We ran r2SCAN with HSE06 band edges on a H_i center in monoclinic Sr2ScSbO6 and found that its transition level (+/-) above Ev is 4.28 eV and its transition level (+/-) below Ec is 1.43 eV. When a Sb_Si center in hexagonal tungsten disilicide (P6222) is calculated with DFT-HSE06, the donor level (+/0) above Ev is 0.44 eV and the donor ionization energy (+/0) is 0.00 eV. When Sc_Zr–F_i in monoclinic zirconia (P21/c) is calculated with DFT-r2SCAN (remark: Sc_Zr–F_i(0) can rearrange into a lower defect; the host may rearrange around Sc_Zr–F_i(0); Sc_Zr–F_i can rearrange into a lower defect), the transition level (0/2-) above Ev is 0.61 eV. We ran r2SCAN+rVV10 with HSE06 band edges on I on Se's site in Ga2TeSe4 (I4/m) (remark: further charges may be stable) and found that its donor level (+/0) above Ev is 1.58 eV and its donor ionization energy (+/0) is 0.62 eV. We ran DFT-HSE06 on a V_Be center in ordered BeTe0.75Se0.25 (P-4m2) (site 2g at 0 0.5 0.61) (remark: further charges may be stable) and found that its double acceptor level (-/2-) above Ev is 0.79 eV and its double acceptor level (-/2-) below Ec is 1.84 eV. We ran r2SCAN with HSE06 band edges on a S_F center in Sr2NF (strontium nitride fluoride) (Fd-3m) (remark: further charges may be stable) and found that its acceptor ionization energy (0/-) is 0.79 eV and its acceptor level (0/-) below Ec is 1.66 eV. When a Zr_In center in wurtzite indium nitride (P63mc) is calculated with r2SCAN with HSE06 band edges (remark: further charges may be stable; Its formation energy is below zero at every Fermi level, so either the crystal takes up this defect in bulk, or a competing phase that would limit it isn't listed), the donor level (+/0) above Ev is 0.67 eV and the donor ionization energy (+/0) is 0.00 eV. We ran r2SCAN+rVV10 with HSE06 band edges on interstitial S in perovskite BaZrS3 (Pnma) (remark: further charges may be stable) and found that its transition level (4+/2+) above Ev is 0.46 eV, its transition level (4+/2+) below Ec is 1.35 eV, its transition level (2+/0) above Ev is 0.74 eV and its transition level (2+/0) below Ec is 1.07 eV. When a Cl_O center in γ-dicalcium silicate (site 8d at 0.16 0.56 0.3) is calculated with r2SCAN with HSE06 band edges, the transition level (+/-) above Ev is 4.86 eV and the transition level (+/-) below Ec is 1.07 eV. When Cd on Te's site in MgCd4Te5 (R3m) (site 3a at 0 0 0.75) is calculated with DFT-HSE06 (remark: further charges may be stable), the transition level (2+/0) above Ev is 1.07 eV, the transition level (2+/0) below Ec is 0.71 eV, the acceptor ionization energy (0/-) is 1.73 eV and the acceptor level (0/-) below Ec is 0.05 eV. When a P_Se center in ternary skutterudite Rh2Ge3Se3 (site 18f at 0.02 0.19 0.33) is calculated with DFT-HSE06, the acceptor ionization energy (0/-) is 0.00 eV and the acceptor level (0/-) below Ec is 0.97 eV. When a S_Cl center in Be2Te7Cl6 (Pnnm) (site 8h at 0.14 0.15 0.15) is calculated with r2SCAN+rVV10 with HSE06 band edges, the donor level (+/0) above Ev is 0.42 eV, the donor ionization energy (+/0) is 1.37 eV, the acceptor ionization energy (0/-) is 0.56 eV and the acceptor level (0/-) below Ec is 1.23 eV.